Calculated properties

At the GGA-PBEsol level, ScBi5Ga2O2 (I4/mmm) (remark: doubtful: the cell and its end members may not have kept one structure) shows a mixing energy relative to Sc3GaO and Bi3GaO in the Pm-3m structure of -70.20 meV/atom.